First-principles data

Formula, Symmetry, Case, Functional, Remark, Result
trigonal MgRbAsI6, "P312, no. 149", "Li_Mg center, chemical potential limit: equilibrium with host decomposition phases", r2SCAN+rVV10 with HSE06 band edges, further charges may be stable, formation energy with Fermi level at valence band top (charge 0) 0.46 eV; formation energy with Fermi level at valence band top (charge -1) 1.66 eV
c-zirconium(IV) nitride, "I-43d, no. 220", "N_i center, chemical potential limit: equilibrium with host decomposition phases", r2SCAN with HSE06 band edges, further charges may be stable, formation energy with Fermi level at valence band top (charge +1) 3.21 eV; formation energy with Fermi level at valence band top (charge 0) 3.80 eV; formation energy with Fermi level at valence band top (charge -1) 4.46 eV